monoclinic Sc$_8$FeGa$_2$ in C2/m | r2SCAN meta-GGA | elastic constant (C46) 3.7 GPa
triclinic C$_{16}$H$_{15}$N$_3$O$_2$S in P-1 | r2SCAN+rVV10 | electron density of states mass 4.7 m_e | effective density of conduction states at 300 K 2.5e+20 per cm³ | distance to the next conduction band 0.16 eV | hole mass 1.9 m_e | hole density of states mass 4.9 m_e | effective density of valence states at 300 K 2.7e+20 per cm³
tetragonal GdMn$_2$Ge$_2$ in I4/mmm | r2SCAN meta-GGA (remark: metallic, and in good metals electrons carry most of the heat) | bulk over shear modulus 1.58 | longitudinal sound speed 4.51 km/s | transverse sound speed 2.64 km/s | mean sound speed 2.93 km/s | Debye temperature 331 K | minimum lattice thermal conductivity 0.78 W/(m K)
orthorhombic BaLaGa$_3$O$_7$ in Cmm2 | r2SCAN meta-GGA | mean Bader charge (Ba) 1.63 e | mean Bader charge (La) 2.23 e | mean Bader charge (Ga) 1.89 e | mean Bader charge (O) -1.36 e
hexagonal iron germanium telluride in P6$_3$/mmc | r2SCAN+rVV10 | reflectance (450 nm) 40 % | reflectance (550 nm) 52 % | reflectance (633 nm) 49 % | reflectance (650 nm) 50 %
CaZn2Ge2 in C2/m | r2SCAN meta-GGA | nearest neighbours (Ge–Ge) 2.51 Å | nearest neighbours (Zn–Ge) 2.53 Å | nearest neighbours (Ca–Ge) 3.09 Å
tetragonal BaMgCuGe$_2$ in I-4m2 | r2SCAN meta-GGA | mean Bader charge (Ba) 1.22 e | mean Bader charge (Mg) 1.52 e | mean Bader charge (Cu) -0.22 e | mean Bader charge (Ge) -1.26 e
hexagonal La$_3$Mg$_3$IrPt$_2$ in P-62m | r2SCAN meta-GGA | plasma frequency 3.00 eV | rms Fermi velocity 3.52 ×10⁵ m/s | resistivity times mean free path 20.4 ×10⁻¹⁶ Ω m² | lowest plasma frequency 2.72 eV | highest plasma frequency 3.50 eV | resistivity times mean free path along best axis 14.7 ×10⁻¹⁶ Ω m²
monoclinic Ca$_4$CdO$_5$ in C2/m | r2SCAN shifted to the HSE06 gap | refractive index at long wavelengths 1.90 | electronic permittivity 3.59 | refractive index at 589 nm 1.93 | birefringence at long wavelengths 0.003 | birefringence at 589 nm 0.003 | Abbe number 35
trigonal CsBiSnI$_6$ in P312 | r2SCAN+rVV10 | mean electron mass 1.40 m_e
Zr2FeIn in P4/mmm | r2SCAN meta-GGA | resistivity times mean free path along worst axis 22.0 ×10⁻¹⁶ Ω m² | spin polarisation of current 45 %
V4Zn2CN in P-3m1 | r2SCAN meta-GGA | volume 11.7 Å³/atom
Mg4Pt2AgAu in R-3m | r2SCAN meta-GGA | shear modulus 34.2 GPa | Young's modulus 92.5 GPa | Poisson ratio 0.35 | density 9.97 g/cm³ | hydrostatic bulk modulus 106 GPa | universal anisotropy index 4.5
tetragonal MgRh$_4$Sn$_3$ in I4/mmm | r2SCAN meta-GGA | shear modulus 51.9 GPa | Young's modulus 140 GPa | Poisson ratio 0.35 | density 10.1 g/cm³ | hydrostatic bulk modulus 159 GPa | universal anisotropy index 0.59
In2GaBi in P4/mmm | r2SCAN+rVV10 | nearest neighbours (Ga–Bi) 3.19 Å | nearest neighbours (In–In) 3.19 Å
monoclinic Zr$_2$Ir$_4$Zn$_3$ in C2/m | r2SCAN meta-GGA | states at the Fermi level 0.38 per eV per atom